Within HSE, Mg2GeSe4 [Fd-3m] is found to have an enthalpy of formation of -0.8 eV per atom.
InGaLu2O6 [C2/m] was studied in HSE, where its enthalpy of formation equals -2.7 eV per atom.
Ta2Nb4MoC7 [R-3m] was studied in GGA-PBEsol, where its enthalpy of formation equals -0.5 eV per atom.
BaZnO2 [Pna21] was studied in PBEsol+D3(BJ) (remark: doubtful: it includes the strain energy of another functional's geometry), where its enthalpy of formation equals -2.2 eV per atom.
Hf4TaNb3N4 [I4mm] was studied in GGA-PBEsol, where its enthalpy of formation equals -1.2 eV per atom.
Experiment gives As2O3 (monoclinic, P21/c) a formation enthalpy of -640.2 kJ/mol (298 K). Within rev-vdW-DF2, As2O3 [C2] is found to have an enthalpy of formation of -1.3 eV per atom.
SrPd2In [R-3m] was studied in r²SCAN, where its enthalpy of formation equals -0.7 eV per atom.
Ga2Al3As3Sb2 [Imm2] was studied in LDA (remark: doubtful: it includes the strain energy of another functional's geometry), where its enthalpy of formation equals -0.3 eV per atom.
An atomically thin sheet of Hf3Zr2S2Se8 [Cm] (1 monolayer) was studied in MACE-MPA-0+D3(BJ) (machine-learned potential), where its enthalpy of formation equals -1.3 eV per atom.
Y5Sc3As2P6 [R-3m] was studied in r²SCAN, where its enthalpy of formation equals -1.8 eV per atom.
Au4Ag3Sn2 [C2/m] was studied in LDA (remark: doubtful: it includes the strain energy of another functional's geometry), where its enthalpy of formation equals -0.1 eV per atom.
Within HSE, Zr2CoGa [P21/m] (remark: doubtful: it includes the strain energy of another functional's geometry) is found to have an enthalpy of formation of -0.3 eV per atom.
Within GGA-PBEsol, AgBC4PN3 [R3m] is found to have an enthalpy of formation of 0.5 eV per atom.
TiCo2P2 [P-3m1] was studied in HSE (remark: doubtful: it includes the strain energy of another functional's geometry), where its enthalpy of formation equals -0.7 eV per atom.
Within GGA-PBEsol, HfTa4C2N2 [C2/m] is found to have an enthalpy of formation of -1.0 eV per atom.
AgCu3 [Imma] was studied in GGA-PBEsol, where its enthalpy of formation equals 0.1 eV per atom.